Simulation summary

Calculations on the reaction O-H* + O-HfCl3* → (O)2HfCl2* + HCl (later ligand exchange; following O-H* + HfCl4 → O-HfCl3* + HCl; the grafted Hf is bonded to two O and one OH of the surface) on hydroxylated monoclinic ZrO2(001), with 7.5 bridging OH per nm² (1.07 nm² cell) with r2SCAN+rVV10 (remark: the saddle may be that of another motion) yield a Bader charge of the reacting Zr atom at the transition state of 2.64 e, a Bader charge of the reacting O atom at the transition state of -1.23 e, a Bader charge of the reacting H atom at the transition state of 0.33 e, a Bader charge of the reacting Hf atom at the transition state of 2.59 e and a Bader charge of the reacting Cl atom at the transition state of -0.28 e. Calculations on a Ga atom (bonded to 4 O at 1.81 to 1.89 Å) (the 3rd highest in coupling of 3 such) in amorphous In-Ga-Zn oxide (In:Ga:Zn = 1:2:1) (defect-free, quenched sample 4) with LAK on r2SCAN geometries (remark: such values missed their lab check; a learned potential made the glass) yield a C_Q(⁷¹Ga) of -14.2 MHz.